Calculations on neutral v(Cd) (next to 3 S and 1 Se) in triclinic Cd5S2Se2Te (P1) (supercell size: 30 atoms, reference: pure elements) with r2SCAN (remark: doubtful) yield a ΔEf of 3.96 eV.